Calculated properties

Crystal & Symmetry & System & Theory & Remark & Result \\
\hline
ScF3 & Pm-3m & - & WC & doubtful & direction-averaged hole mass m_h (harmonic mean) 3.429 m₀ \\
I-Cu2WS4 & I-42m & sheet, 1 layer & PBE+D3(BJ) & - & direction-averaged hole mass m_h (harmonic mean) 0.572 m₀ \\
Lu2Si4TaNbO16 & P-4m2 & - & r²SCAN & - & direction-averaged hole mass m_h (harmonic mean) 2.453 m₀ \\
Al3GaPBi2Sb & Cm & - & GGA-PBE & - & direction-averaged hole mass m_h (harmonic mean) 0.074 m₀ \\
LiY3S3TeSe & P-6 & - & GGA-PBEsol & - & direction-averaged hole mass m_h (harmonic mean) 0.769 m₀; largest normal-mode wavenumber at the simulation cell's Brillouin-zone center 460.0 cm^-1; energy relative to the composition-weighted average of LiY3S3Se2 and LiY3S3Te2 in their P-62m forms -2.903 meV per atom \\
monoclinic HfS6Se2Zr3 & #5 & - & r²SCAN & doubtful & direction-averaged hole mass m_h (harmonic mean) 0.815 m₀ \\
orthorhombic BaO6SrZr2 & #38 & - & mBJ & doubtful & direction-averaged hole mass m_h (harmonic mean) 1.619 m₀ \\
monoclinic In6S3Se2Te & #8 & - & PBE+D3(BJ) & - & direction-averaged hole mass m_h (harmonic mean) 0.155 m₀; G_Hill 14.38 GPa; Hill Young's modulus E_H 36.66 GPa; largest normal-mode wavenumber at the simulation cell's Brillouin-zone center 266.1 cm^-1; energy relative to the composition-weighted average of In2SeS and In2TeS in their R3m forms -0.852 meV per atom; Poisson's ratio ν_H in the Hill approximation 0.274 \\
orthorhombic C3Si2Sn & #44 & - & GGA-PBE & - & direction-averaged hole mass m_h (harmonic mean) 0.584 m₀; G_Hill 142.0 GPa; Hill Young's modulus E_H 336.9 GPa; Poisson's ratio ν_H in the Hill approximation 0.186; Vickers hardness predicted by an empirical model 21.44 GPa \\
P-AuBr & - & two-dimensional crystal, 3-layer & PBE+D3 & doubtful & direction-averaged hole mass m_h (harmonic mean) 0.701 m₀ \\
1T-Se2Sn & - & - & PBE+D3(BJ) & - & direction-averaged hole mass m_h (harmonic mean) 0.550 m₀ \\
rhombohedral Al2GaInO6 & #146 & - & GGA-PBEsol & doubtful & direction-averaged hole mass m_h (harmonic mean) 1.666 m₀ \\